Computed values

[r2SCAN] HoS [Fm-3m], (111) surface, ending in half a plane of S over Ho: surface energy σ = 1.21 J/m^2
[r2SCAN+rVV10] C22H18CuLu2N2O18 [P-1], (001) slab, terminated by H (out of HO), with O (out of HO) and CO beneath: surface energy σ = 0.40 J/m^2
[r2SCAN] ErFe2Si2 [I4/mmm], (001) surface, ending in half a plane of Er over Si: surface energy σ = 2.19 J/m^2
[r2SCAN] Ga4As3N [P-43m], (100) slab, terminated by half a plane of As, with 2 Ga beneath: surface energy σ = 0.78 J/m^2
[r2SCAN] barium trimolybdate (BaMo3O10) [P21/c], (001) slab, O-terminated, with O and Ba beneath: surface energy σ = 0.37 J/m^2
[r2SCAN] NbP [P-6m2], (0001) surface, ending in half a plane of P over Nb: surface energy σ = 2.87 J/m^2
[r2SCAN+U] Mn5O8 [C2/m], (110) slab, O-terminated, with O and Mn beneath: surface energy σ = 1.12 J/m^2
[r2SCAN+rVV10] BS2 [P21/c], (100) surface, ending in S over 2 S: surface energy σ = 0.13 J/m^2
[r2SCAN] lithium hydrogen selenite (LiHSeO3) [P212121], (001) slab, O-terminated, with H beneath: surface energy σ = 0.41 J/m^2
[r2SCAN+rVV10] RbCeSe2 [R-3m], (10-11) slab, terminated by half a plane of Rb, with Se beneath: surface energy σ = 0.62 J/m^2
[r2SCAN+rVV10] TbZrSb [I4/mmm], (103) slab, terminated by half a plane of Zr, with Sb beneath: surface energy σ = 1.63 J/m^2
[r2SCAN] La5Pt2 [C2/c], (001) surface, ending in LaPt over La: surface energy σ = 0.89 J/m^2